compound & theory & remark & shortest adatom–Mo bond length at the saddle point of the hop with the lowest activation energy [Å] & saddle-point height over the outermost atom of the clean surface, lowest-energy hopping path [Å] & Bader charge at the saddle point for the most favorable hop [e] & absolute Hirshfeld spin moment of the adatom at the saddle point of the easiest hop [μ_B] \\
\hline
isolated W adatom on Mo(110) with 0.25 ML of W substituted into the surface layer & r2SCAN+rVV10 & the added element's arrangement is assumed & 2.35 & 1.84 & -0.19 & 0.00 \\